{"compound": "Mg3HgSe4", "space_group": "Pmn2_1", "method": "r2SCAN+rVV10", "per-atom electron population of the occupied Hg(5d) states": 10, "centroid of the occupied Hg 5d PDOS (E_VBM = 0) [eV]": -5.82, "per-atom electron population of the occupied Se(4p) states": 5.3, "centroid of the occupied Se 4p PDOS (E_VBM = 0) [eV]": -1.60}
{"compound": "BaIr6Al12", "space_group": "R-3m", "method": "DFT (r2SCAN)", "per-atom electron population of the occupied Ba(5p) states": 5.9, "occupied Ba 5p band centre relative to E_F [eV]": -13.69, "per-atom electron population of the occupied Ir(5d) states": 8.3, "occupied Ir 5d band centre relative to E_F [eV]": -2.93, "per-atom electron population of the occupied Al(3p) states": 2.1, "occupied Al 3p band centre relative to E_F [eV]": -3.66}
{"compound": "Tl2Ag2TiS4", "space_group": "P42/mcm", "method": "r2SCAN+rVV10", "per-atom electron population of the occupied Tl(6s) states": 1.9, "centroid of the occupied Tl 6s PDOS (E_VBM = 0) [eV]": -4.75, "per-atom electron population of the occupied Tl(6p) states": 0.9, "per-atom electron population of the occupied Ag(4d) states": 9.7, "centroid of the occupied Ag 4d PDOS (E_VBM = 0) [eV]": -3.87, "per-atom electron population of the occupied Ti(3d) states": 2.8}
{"compound": "Hf2Co2Ir2ZnAl", "space_group": "P-4m2", "method": "DFT (r2SCAN)", "per-atom electron population of the occupied Hf(5d) states": 3.2, "occupied Hf 5d band centre relative to E_F [eV]": -2.99, "per-atom electron population of the occupied Co(3d) states": 7.9, "occupied Co 3d band centre relative to E_F [eV]": -1.85, "per-atom electron population of the occupied Ir(5d) states": 8.1, "occupied Ir 5d band centre relative to E_F [eV]": -3.13}
{"compound": "Ba2Sr(BO3)2", "space_group": "R-3m", "method": "DFT (r2SCAN)", "per-atom electron population of the occupied Ba(5p) states": 5.9, "centroid of the occupied Ba 5p PDOS (E_VBM = 0) [eV]": -11.11, "per-atom electron population of the occupied B(2p) states": 1.1, "centroid of the occupied B 2p PDOS (E_VBM = 0) [eV]": -3.94, "per-atom electron population of the occupied O(2p) states": 5.2, "centroid of the occupied O 2p PDOS (E_VBM = 0) [eV]": -2.30}
{"compound": "Ca2Ga2O5", "space_group": "Ima2", "method": "DFT (r2SCAN)", "per-atom electron population of the occupied Ga(4s) states": 0.5, "centroid of the occupied Ga 4s PDOS (E_VBM = 0) [eV]": -6.07, "per-atom electron population of the occupied Ga(4p) states": 0.8, "centroid of the occupied Ga 4p PDOS (E_VBM = 0) [eV]": -3.72, "per-atom electron population of the occupied O(2p) states": 5.1, "centroid of the occupied O 2p PDOS (E_VBM = 0) [eV]": -2.28}
{"compound": "Heusler Co2NbSn", "method": "DFT (r2SCAN)", "per-atom electron population of the occupied Co(3d) states": 7.9, "occupied Co 3d band centre relative to E_F [eV]": -2.97, "per-atom electron population of the occupied Nb(4d) states": 4.5, "occupied Nb 4d band centre relative to E_F [eV]": -3.41, "per-atom electron population of the occupied Sn(5s) states": 1.3, "occupied Sn 5s band centre relative to E_F [eV]": -9.68}
{"compound": "SrLaAu2Ge2", "space_group": "Imm2", "method": "DFT (r2SCAN)", "per-atom electron population of the occupied La(5d) states": 2.0, "occupied La 5d band centre relative to E_F [eV]": -2.48, "per-atom electron population of the occupied La(4f) states": 0.2, "occupied La 4f band centre relative to E_F [eV]": -1.63, "per-atom electron population of the occupied Au(5d) states": 9.6, "occupied Au 5d band centre relative to E_F [eV]": -4.98}
{"compound": "CoRhSn4", "space_group": "C2/c", "method": "DFT (r2SCAN)", "per-atom electron population of the occupied Sn(5p) states": 2.5, "occupied Sn 5p band centre relative to E_F [eV]": -3.30}
{"compound": "La3Ni2Ru4", "space_group": "P-1", "method": "DFT (r2SCAN)", "per-atom electron population of the occupied Ru(4d) states": 7.3, "occupied Ru 4d band centre relative to E_F [eV]": -2.28}
{"compound": "RhPd2Ga8", "space_group": "C2/m", "method": "DFT (r2SCAN)", "per-atom electron population of the occupied Ga(4p) states": 2.0, "occupied Ga 4p band centre relative to E_F [eV]": -4.16}
{"compound": "Ti5PdIn4", "space_group": "P4/mmm", "method": "DFT (r2SCAN)", "per-atom electron population of the occupied Ti(3d) states": 2.9, "occupied Ti 3d band centre relative to E_F [eV]": -1.37, "per-atom electron population of the occupied Pd(4d) states": 9.2, "occupied Pd 4d band centre relative to E_F [eV]": -3.75, "per-atom electron population of the occupied In(5s) states": 1.1, "occupied In 5s band centre relative to E_F [eV]": -6.31}